Simulation summary

| formula | symmetry | case | theory | remark | surface energy σ [J/m^2] |
|---|---|---|---|---|---|
| Lu2Ge2O7 | C2/m | (110) surface, 16.1 Å film | PBEsol | - | 0.99 |
| PdNiSb | F-43m | (110) surface, 8.3 Å film | r2SCAN | - | 1.17 |
| CoPdSi4(11-20) surface | R-3m | slab thickness = 5.8 Å | r2SCAN | doubtful: the cell's symmetry or starting geometry may have kept it from a lower structure | 1.49 |
| Au3Zn | P-6m2 | (11-20) surface, 8.7 Å film | HSEsol | doubtful: it includes the strain energy of another functional's geometry | 1.07 |
| MoBiO4(010) surface | Pnc2 | slab thickness = 5.4 Å | PBEsol | doubtful | 0.39 |
| Ac2Cu2O5(100) surface | C2/m | slab thickness = 12.7 Å | PBEsol | - | 0.54 |
| Li2BaCd2Ge2(10-11) surface | R-3m | slab thickness = 7.8 Å | PBEsol | - | 0.78 |
| ZrNbSi | Pnma | (010) surface, 5.4 Å film | MS-PBEl | doubtful: it includes the strain energy of another functional's geometry | 2.43 |
| Pt4Sn | Imma | (001) surface, 14.7 Å film | r2SCAN | - | 1.75 |
| Zr4NiCu(101) surface | P4/mcc | slab thickness = 8.0 Å | MS0 | doubtful: it includes the strain energy of another functional's geometry | 1.80 |
| SrMgSn | Pnma | (010) surface, 4.9 Å film | r2SCAN | - | 0.78 |
| Bi2SbTe(11-20) surface | R-3m | slab thickness = 11.5 Å | HSE06 | doubtful: it includes the strain energy of another functional's geometry | 0.20 |
| CaZn3Al(100) surface | I4mm | slab thickness = 6.2 Å | PET-MAD-S 1.6 (machine-learned potential) | - | 1.06 |
| Ba2AuP | R3m | (11-20) surface, 6.8 Å film | HSE06 | - | 0.55 |
| MgHg2SeTe2(010) surface | Cm | slab thickness = 6.8 Å | r2SCAN | - | 0.25 |
| LaRhGa | P4/nmm | (100) surface, 4.3 Å film | WC | doubtful: it includes the strain energy of another functional's geometry | 1.21 |